Computed values

## CaPdPtGe₂ (space group I4̄m2), Ni replacing Pd (NiPd), 1 in 5
DFT-PBEsol results
substitution energy E_sub: 0.40 eV

## LiNbO₂ (space group P6₃/mmc), Co replacing Li (CoLi), 1 in 8
DFT-PBEsol results
substitution energy E_sub: 4.90 eV

## Ag₅Cu₃ (space group P4/mmm), Li replacing Ag (LiAg) (site 2 of 3), 1 in 20
SevenNet-l3i5 (machine-learned potential) results
substitution energy E_sub: -0.51 eV

## MnIr8 (space group I4/mmm), Ni substituting for Ir (next to 10 Ir and 2 Mn), 1 in 24
DFT-r2SCAN results
substitution energy E_sub: 0.27 eV

## MgB₇ (space group C2/m), Lu replacing Mg (LuMg) (2-fold site), 1 in 8
DFT-r2SCAN results
substitution energy E_sub: -1.10 eV

## Ti₃CrN₄ (space group Pmmm), Mn replacing Ti (MnTi) (site 2 of 2), 1 in 12
SevenNet-0 (machine-learned potential) results
substitution energy E_sub: 2.83 eV

## ordered In₀.₂₅Ga₀.₇₅P (space group Amm2), Ge replacing P (GeP) (next to 4 Ga), 1 in 16
r2SCAN+SOC results
remark: doubtful: it includes the strain energy of another functional's geometry
substitution energy E_sub: 1.55 eV

## B₃P₂As (space group Pmm2), Be replacing B (BeB) (site 2 of 4), 1 in 12
rSCAN results
remark: doubtful: it includes the strain energy of another functional's geometry
substitution energy E_sub: 1.04 eV

## MgLaNi₂As₂ (space group C2/m), Pb replacing Mg (PbMg), 1 in 4
optPBE-vdW results
remark: doubtful: it includes the strain energy of another functional's geometry
substitution energy E_sub: 2.24 eV

## In₂AlP₃ (space group Pm), Ge replacing Al (GeAl) (site 2 of 2), 1 in 4
DFT-r2SCAN results
substitution energy E_sub: 2.17 eV

## Ag₂CuSnSe₄ (space group I4̄), Co replacing Cu (CoCu), 1 in 4
PET-OMat-S (machine-learned potential) results
substitution energy E_sub: 0.05 eV

## Li₂CaGe (space group Fm3̄m), Zn replacing Li (ZnLi), 1 in 32
r2SCAN+SOC results
remark: doubtful: it includes the strain energy of another functional's geometry
substitution energy E_sub: 1.05 eV